Computed values

r2SCAN on HSE06 geometries gives a titanium-on-hafnium substitution complexed with a zirconium-on-hafnium substitution in hafnium oxide (HfO2) (No. 29) (charge -2, spin 1, about C1 symmetry, nucleus: O with 3 Hf at 2.11 to 2.17 Å and 1 Ti at 2.19 Å, 2.19 Å from the atom with the most spin) (remark: the electron may be partly the host's own) a ¹⁷O quadrupole coupling constant of -1.34 MHz and a spin-up minus spin-down electron count in the atom's Voronoi cell of 0.030 electrons.